compound  space group  method  result
Na3Nd2ErTe6  C2/m  r2SCAN+rVV10  electrons per atom (filled shells, Nd 5d) 1.9; electrons per atom (filled shells, Er 5d) 1.8; electrons per atom (filled shells, Te 5s) 1.7; band centre from the valence band top (filled shells, Te 5s) -10.17 eV; electrons per atom (filled shells, Te 5p) 4.8; band centre from the valence band top (filled shells, Te 5p) -1.74 eV
Ir-Hf-Ga compound Ir$_2$HfGa  P4/mmm  r2SCAN  electrons per atom (filled shells, Ga 4p) 2.3; band centre from the Fermi level (filled shells, Ga 4p) -4.57 eV
Ta6PtAl  Pm-3  r2SCAN  electrons per atom (filled shells, Ta 5d) 4.0; band centre from the Fermi level (filled shells, Ta 5d) -2.36 eV; electrons per atom (filled shells, Pt 5d) 8.6; band centre from the Fermi level (filled shells, Pt 5d) -4.68 eV; electrons per atom (filled shells, Al 3p) 2.4; band centre from the Fermi level (filled shells, Al 3p) -3.27 eV
lithium plutonium fluoride (LiPuF$_6$)  R$\bar{3}$  r2SCAN+U  electrons per atom (filled shells, Pu 6d) 1.2; band centre from the valence band top (filled shells, Pu 6d) -3.03 eV; electrons per atom (filled shells, Pu 5f) 4.4; band centre from the valence band top (filled shells, Pu 5f) -1.51 eV; electrons per atom (filled shells, F 2p) 5.4; band centre from the valence band top (filled shells, F 2p) -2.16 eV
BaRuSi  Cmcm  r2SCAN+rVV10  electrons per atom (filled shells, Ba 5p) 6.0; band centre from the Fermi level (filled shells, Ba 5p) -14.03 eV; electrons per atom (filled shells, Ru 4d) 7.7; band centre from the Fermi level (filled shells, Ru 4d) -2.40 eV; electrons per atom (filled shells, Si 3p) 3.0; band centre from the Fermi level (filled shells, Si 3p) -2.94 eV
zirconium manganese silicide (ZrMn$_2$Si$_2$)  I4/mmm  r2SCAN  electrons per atom (filled shells, Zr 4d) 3.2; band centre from the Fermi level (filled shells, Zr 4d) -2.53 eV; electrons per atom (filled shells, Mn 3d) 5.9; band centre from the Fermi level (filled shells, Mn 3d) -2.20 eV; electrons per atom (filled shells, Si 3p) 3.1; band centre from the Fermi level (filled shells, Si 3p) -3.81 eV
barium nickel fluoride (Ba$_6$Ni$_7$F$_{26}$)  Immm  r2SCAN+U  electrons per atom (filled shells, Ba 5p) 5.9; band centre from the valence band top (filled shells, Ba 5p) -9.92 eV; electrons per atom (filled shells, Ni 3d) 8.1; band centre from the valence band top (filled shells, Ni 3d) -1.81 eV; electrons per atom (filled shells, F 2p) 5.8; band centre from the valence band top (filled shells, F 2p) -2.91 eV
C13H8BBr9N6Pd  P-1  r2SCAN+rVV10  electrons per atom (filled shells, Pd 4d) 8.8; band centre from the valence band top (filled shells, Pd 4d) -1.41 eV; electrons per atom (filled shells, B 2p) 1.8; band centre from the valence band top (filled shells, B 2p) -5.40 eV; electrons per atom (filled shells, C 2p) 2.6; band centre from the valence band top (filled shells, C 2p) -5.10 eV
La2Ni3RhGe4  P-4m2  r2SCAN  electrons per atom (filled shells, La 5d) 2.3; band centre from the Fermi level (filled shells, La 5d) -2.86 eV; electrons per atom (filled shells, La 4f) 0.2; band centre from the Fermi level (filled shells, La 4f) -1.94 eV; electrons per atom (filled shells, Ni 3d) 8.8; band centre from the Fermi level (filled shells, Ni 3d) -2.10 eV
Cu-Au-Zn compound Cu$_3$Au$_2$Zn$_6$  Imm2  r2SCAN  electrons per atom (filled shells, Cu 3d) 9.8; band centre from the Fermi level (filled shells, Cu 3d) -3.12 eV; electrons per atom (filled shells, Au 5d) 9.8; band centre from the Fermi level (filled shells, Au 5d) -5.12 eV; electrons per atom (filled shells, Zn 3d) 10; band centre from the Fermi level (filled shells, Zn 3d) -7.80 eV
Fe-Au compound FeAu$_2$  I4/mmm  r2SCAN  electrons per atom (filled shells, Fe 3d) 6.6; band centre from the Fermi level (filled shells, Fe 3d) -3.30 eV; electrons per atom (filled shells, Au 5d) 9.7; band centre from the Fermi level (filled shells, Au 5d) -4.77 eV
Ti-Mo-Pt compound Ti$_3$MoPt  Cmcm  r2SCAN  electrons per atom (filled shells, Ti 3d) 2.9; band centre from the Fermi level (filled shells, Ti 3d) -1.56 eV; electrons per atom (filled shells, Mo 4d) 5.7; band centre from the Fermi level (filled shells, Mo 4d) -1.63 eV; electrons per atom (filled shells, Pt 5d) 8.8; band centre from the Fermi level (filled shells, Pt 5d) -4.51 eV
Ca3CoMnO6  C2/c  r2SCAN+U  electrons per atom (filled shells, Co 3d) 7.2; band centre from the valence band top (filled shells, Co 3d) -2.79 eV; electrons per atom (filled shells, Mn 3d) 4.8; band centre from the valence band top (filled shells, Mn 3d) -4.09 eV; electrons per atom (filled shells, O 2p) 5.2; band centre from the valence band top (filled shells, O 2p) -2.60 eV
Ca-Pd-Bi compound CaPd$_6$Bi$_6$  Immm  r2SCAN  electrons per atom (filled shells, Pd 4d) 9.4; band centre from the Fermi level (filled shells, Pd 4d) -2.83 eV; electrons per atom (filled shells, Bi 6s) 1.8; band centre from the Fermi level (filled shells, Bi 6s) -11.12 eV; electrons per atom (filled shells, Bi 6p) 3.2; band centre from the Fermi level (filled shells, Bi 6p) -3.48 eV
Lu2(CN2)3  R32  r2SCAN  electrons per atom (filled shells, Lu 5d) 1.3; band centre from the valence band top (filled shells, Lu 5d) -3.87 eV; electrons per atom (filled shells, Lu 4f) 14; band centre from the valence band top (filled shells, Lu 4f) -2.93 eV; electrons per atom (filled shells, C 2p) 1.9; band centre from the valence band top (filled shells, C 2p) -4.72 eV
zirconium nickel phosphide (ZrNiP)  P6$_3$/mmc  r2SCAN  electrons per atom (filled shells, Zr 4d) 3.2; band centre from the Fermi level (filled shells, Zr 4d) -2.79 eV; electrons per atom (filled shells, Ni 3d) 8.8; band centre from the Fermi level (filled shells, Ni 3d) -2.64 eV; electrons per atom (filled shells, P 3p) 3.9; band centre from the Fermi level (filled shells, P 3p) -4.75 eV